{"compound": "monoclinic HfO2", "space_group": "P21/c", "system": "La–Zr defect pair (La_Hf–Zr_Hf), charge +1, spin 1, about C1 symmetry, nucleus: Hf with 7 O at 2.00 to 2.30 Å, 3.98 Å from the atom with the most spin", "method": "DD-PBE0 on HSE06 geometries", "spin-up minus spin-down electron count in the atom's Voronoi cell [electrons]": -0.013}
{"compound": "4H-SiC", "system": "Be–Ti defect pair (Be_Si–Ti_Si), 4H polytype, charge 0, spin 1, on the hexagonal site of Si and the quasi-cubic site of Si, about Cs symmetry, nucleus: Si with 4 C at 1.86 to 1.90 Å, 1.86 Å from the atom with the most spin, mean of 2 alike", "method": "DD-PBE0 on HSE06 geometries", "spin-up minus spin-down electron count in the atom's Voronoi cell [electrons]": 0.001}